Calculated properties

## Ru₅CoHf₆ (Immm)
DFT (r2SCAN) results
average Bader volume per Hf atom: 13.1 Å³
average Bader volume per Co atom: 16.3 Å³
average Bader volume per Ru atom: 21.3 Å³

## CrRbFr₂F₆ (Fm3̄m)
r²SCAN+U results
average Bader volume per Fr atom: 38.1 Å³
average Bader volume per Rb atom: 23.5 Å³
average Bader volume per Cr atom: 7.5 Å³
average Bader volume per F atom: 15.2 Å³

## IrTiBa₂O₆ (Fm3̄m)
DFT (r2SCAN) results
average Bader volume per Ba atom: 20.2 Å³
average Bader volume per Ti atom: 7.0 Å³
average Bader volume per Ir atom: 11.8 Å³
average Bader volume per O atom: 11.5 Å³

## C₉H₈MnO₈ (P1̄)
r²SCAN+rVV10 results
average Bader volume per Mn atom: 10.2 Å³
average Bader volume per H atom: 3.2 Å³
average Bader volume per C atom: 8.1 Å³
average Bader volume per O atom: 15.8 Å³

## Sn₃Y₅Ge (P6₃/mcm)
DFT (r2SCAN) results
average Bader volume per Y atom: 17.8 Å³
average Bader volume per Sn atom: 41.2 Å³
average Bader volume per Ge atom: 28.2 Å³

## C₂₀H₂₄N₂O₆ (P1̄)
r²SCAN+rVV10 results
average Bader volume per C atom: 9.1 Å³
average Bader volume per H atom: 5.5 Å³
average Bader volume per O atom: 17.3 Å³
average Bader volume per N atom: 11.0 Å³

## SnZn₃Pd₄La₂ (P4̄m2)
DFT (r2SCAN) results
average Bader volume per La atom: 22.6 Å³
average Bader volume per Pd atom: 22.4 Å³
average Bader volume per Zn atom: 15.2 Å³
average Bader volume per Sn atom: 22.0 Å³

## CuLiO₂ (C2/m)
DFT (r2SCAN) results
average Bader volume per Li atom: 3.0 Å³
average Bader volume per Cu atom: 9.0 Å³
average Bader volume per O atom: 12.6 Å³

## YBS₃ (P2₁/c)
DFT (r2SCAN) results
average Bader volume per Y atom: 14.6 Å³
average Bader volume per B atom: 3.8 Å³
average Bader volume per S atom: 26.1 Å³

## O1-NiO₂
r²SCAN+U+rVV10 results
average Bader volume per Ni atom: 6.7 Å³
average Bader volume per O atom: 11.1 Å³

## Ir₄CoFe (Cmc2₁)
DFT (r2SCAN) results
average Bader volume per Fe atom: 9.4 Å³
average Bader volume per Co atom: 9.9 Å³
average Bader volume per Ir atom: 15.3 Å³

## SrV3(BO3)4 (P1)
r²SCAN+U results
average Bader volume per Sr atom: 15.6 Å³
average Bader volume per V atom: 7.6 Å³
average Bader volume per B atom: 1.5 Å³
average Bader volume per O atom: 13.2 Å³

## ZrUNa₂N₄ (P2/m)
DFT (r2SCAN) results
average Bader volume per Na atom: 8.7 Å³
average Bader volume per U atom: 15.3 Å³
average Bader volume per Zr atom: 11.4 Å³
average Bader volume per N atom: 16.8 Å³

## Y₂SrK₇B₁₅O₃₀ (R32)
DFT (r2SCAN) results
average Bader volume per K atom: 20.8 Å³
average Bader volume per Sr atom: 18.7 Å³
average Bader volume per Y atom: 12.8 Å³
average Bader volume per B atom: 1.6 Å³
average Bader volume per O atom: 17.4 Å³

## IrNi₃Co₂ (Cmmm)
DFT (r2SCAN) results
average Bader volume per Co atom: 10.3 Å³
average Bader volume per Ni atom: 10.5 Å³
average Bader volume per Ir atom: 16.3 Å³

## AlZn₂Rh₄Mg (P4/mmm)
DFT (r2SCAN) results
average Bader volume per Mg atom: 4.9 Å³
average Bader volume per Rh atom: 19.1 Å³
average Bader volume per Zn atom: 10.9 Å³
average Bader volume per Al atom: 5.5 Å³